DFT results

| Compound | Symmetry | Functional | Remark | Calculated band gap [eV] |
|---|---|---|---|---|
| CoCu4Ag4 | I4/mmm | hybrid DFT (HSE06) | not the ground state | 0.00 |